According to DD-RSH-CAM, Li at the Al position in tetragonal ordered AlSb₀.₅As₀.₅ [P-4m2, tetragonal] (ordered alloy) has a PL band width W(300 K) for hole capture by the -2 state of 0.25 eV.
At the r2SCAN on HSE06 geometries level, Sr on Al's site in wurtzite AlN [P63mc] (charge 0, spin 1/2, about Cs symmetry, nucleus: N with 3 Al at 1.90 to 1.93 Å and 1 Sr at 2.28 Å, with the most spin) (remark: in a test radical the isotropic part was over 25% off the all-electron value) shows an isotropic hyperfine parameter A_iso of ¹⁴N of 43.3 MHz and a dipolar hyperfine coupling T of ¹⁴N (A∥ = A_iso + 2T) of 33.8 MHz.
At the PBEsol on r2SCAN geometries level, Cr diffusing by the vacancy mechanism in cubic RhAl (rhodium aluminide) [Pm-3m, cubic] (on the Rh sublattice, in a pair with one Rh vacancy) (remark: not checked against measurements; an upper bound; activation energies built on it missed their lab check) shows a migration barrier in all three dimensions of 3.57 eV and a highest transition-state energy among the impurity hops, referenced to the ground-state impurity–vacancy complex of 3.11 eV.
At the PBE0-D3(BJ)/SMD//B3LYP-D4 with no outer waters level, the aqueous conversion of [Mn(H2PO4)(OH)(H2O)4]⁺ (octahedral, quintet, ligand bound by 1 phosphoryl O, protonated at phosphoryl O ×2) to [Mn(HPO4)(H2O)4]⁺ (octahedral, quintet, ligand bound by 2 phosphoryl O, protonated at phosphoryl O) (balanced by liquid water; ligand, in any protonation state: phosphate) (remark: not checked against measurements) shows a standard Gibbs energy change at 25 °C of 6.7 kJ mol⁻¹.
At the r2SCAN+rVV10 level, initially clean monoclinic WO₃(001) with 3.7 O atoms per nm² replaced by S (A = 1.08 nm² per surface cell) (remark: from a provisional projection) shows a mean ICOHP of the intact W–O back bonds before modification, for surface W bonded to 1 S of the added atoms of -5.45 eV and a ⟨ICOHP⟩ of intact W–O backbonds, after modification, surface W with 1 added S of -5.48 eV.
According to CCSD(T)//ωB97X-D3(BJ), the gas-phase dissociative ionization e⁻ + MnCpF → MnCp + F⁺ + 2 e⁻ (remark: not checked against measurements) has a thermodynamic threshold energy at 0 K of 22.79 eV.
At the rev-vdW-DF2 level, an ordered monolayer of the carboxylic acid C5H10O2 (R-COOH → RCOO* + H*, R = butyl, H* on a surface anion) on bare GaN(10-10) (4.06 molecules per nm², 2 per cell) (remark: this kind of calculation missed its lab check; such tilts were far too large) shows an average tail tilt angle from the surface normal of 48 degrees.
At the rev-vdW-DF2 level, the band of the O-H stretch of OH bonded to Hf and Si (one mode per cell) at the reacting site before the step Hf-O-H* + InMe3 → Hf-O-InMe2* + CH4 (earlier: HfCl4 binds at O-H and loses Cl as HCl, then H2O replaces the grafted group's Cl with OH, releasing HCl (three times)) on α-cristobalite SiO₂(101) with a single-silanol density of 4.9 nm⁻² (A_cell = 1.6 nm²) (remark: not checked against measurements) shows an IIR per cell (E ⊥ surface) of 14 km/mol.
At the binary-encounter-Bethe (BEB) theory on G0W0 levels//ωB97X-D3(BJ) level, gaseous Si(O)HMe (name: hydrido(methyl)oxosilicon) (remark: not checked against measurements) shows a Maxwellian electron-impact ionization rate coefficient at Te = 2 eV of 1.4e-16 m³/s, a Maxwellian electron-impact ionization rate coefficient at Te = 3 eV of 1.3e-15 m³/s, a Maxwellian electron-impact ionization rate coefficient at Te = 5 eV of 9.7e-15 m³/s and a Maxwellian electron-impact ionization rate coefficient at Te = 10 eV of 5.4e-14 m³/s.
According to DD-r2SCAN, Pd at the In position in cubic indium phosphide [F-43m, cubic] (μ_tot(q = 0) = 3 μB, μ_tot(q = -1) = 2 μB) (remark: the spin is unsure; such values missed their lab check) has a relaxation energy in charge state 0, from the equilibrium geometry of charge state -1 of 0.16 eV, a SHR in charge state 0, from the geometry of charge state -1 of 11, an effective harmonic phonon energy of the q = 0 potential energy curve in the 0/-1 configuration coordinate diagram of 12 meV, a relaxation energy in charge state -1, from the equilibrium geometry of charge state 0 of 0.17 eV, a SHR in charge state -1, from the geometry of charge state 0 of 12 and an effective harmonic phonon energy of the q = -1 potential energy curve in the 0/-1 configuration coordinate diagram of 13 meV.
At the r2SCAN ΔSCF on HSE06 geometries level, an O atom (bonded to 2 Ga at 1.85 to 1.90 Å and 1 Al at 1.89 Å; 1.9 Å from the defect's centre; 0.1 Å into the amorphous Al2O3 from the interface) at a Ga dangling bond (backed by two As and one O) (charge +1; 1.1 Å into the GaAs from the interface) in a stack of Al₂O₃ film on the Ga-terminated GaAs(001) substrate (remark: atoms' shifts narrowly missed their lab check; one small model of the interface) shows an O 1s core-level shift (CLS) referenced to the same atom in the defect-free cell of 0.55 eV.
According to binary-encounter-Bethe (BEB) theory on G0W0 levels//ωB97X-D3(BJ), gaseous CCl (name: chloromethylidyne radical) (remark: not checked against measurements) has an electron ionization (EI) cross-section peak energy of 72 eV.
According to DFT (r2SCAN), a Ga atom (bonded to 4 O; 3.68 Å from the defect) at an O vacancy with one H 3.0 Å away (charge -1; as H on metal; the missing O was bonded to 2 Ga and 1 Zn; the metals nearest to the vacant site are Zn at 1.8 Å, In at 2.0 Å, In at 2.5 Å, Ga at 3.3 Å and Ga at 3.5 Å) in amorphous In-Ga-Zn-O (In:Ga:Zn = 2:3:1) (remark: not checked against measurements; a learned potential made the glass; metals trap two of the electrons, and in HSE06 such forms are almost never as stable as charge +1; includes a lasting rearrangement of the glass; without the cell's charged background, about 0.2 eV higher per unit of positive charge; with the core hole its sign may differ) has an initial-state Ga 1s core-level shift (CLS) from the mean Ga binding energy in the defect-free film of 0.11 eV and an initial-state contribution to the Ga 1s binding energy shift, referenced to the same atom with no defect present of 0.15 eV.
According to r2SCAN+rVV10, a 4-atom Zn cluster on TiN(111) terminated by a complete NH layer at the positions of the next N layer (lowest-energy flat-lying configuration) (remark: an idealized termination) has a minimum intra-cluster Zn-Zn bond length of 2.60 Å, a d_min(H_surf) of 2.50 Å, a Bader charge transfer from the cluster to the support (positive when the cluster loses electrons) of 0.06 e, a Σm_Hirshfeld over the cluster atoms (spin only) of 0.0 Bohr magnetons and an adhesion energy of the cluster to the support, without cluster relaxation energy (positive = attractive) of 0.99 eV.
At the r2SCAN with a full core hole level, an O atom (neighbours In at 2.11 Å (which has 6 O), Zn at 2.14 Å (5 O), In at 2.15 Å (5 O), In at 2.20 Å (6 O)) in amorphous In-Zn oxide (In:Zn = 5:1) (defect-free, quenched sample 4, 1 eV broadening, energy scale calibrated to ZnO's measured peak) (remark: such values missed their lab check; a learned potential made the glass) shows an O K-edge XANES onset energy at σ = 0.25 Mb of 531.82 eV, a center of mass of the O K-edge XAS spectrum between 528 and 548 eV of 538.29 eV, an oxygen K-edge absorption peak energy (1st of 2 peaks) of 533.6 eV and an O K-edge XAS peak position (peak 2 of 2) of 537.7 eV.
At the r2SCAN on HSE06 geometries level, Zn on In's site next to Zn on In's site in bixbyite In2O3 [Ia-3] (charge -1, spin 1/2, on the In site with 6 O at a mean 2.18 Å and the In site with 6 O at a mean 2.19 Å, about C1 symmetry, nucleus: Zn with 5 O at 2.05 to 2.16 Å, part of the defect, 2.58 Å from the atom with the most spin) (remark: this charge is never the stable one; the isotropic part lacks core polarization) shows a ⁶⁷Zn isotropic hyperfine interaction A_iso of -16.1 MHz and a ⁶⁷Zn dipolar hyperfine coupling T (A∥ = a_iso + 2T) of 2.00 MHz.